crystal  symmetry  method  E$_{form}$ [eV/atom]
CuLuBaS$_{2}$Te  Cmcm  PET-MAD-S 1.6+D3(BJ) (machine-learned potential)  -1.79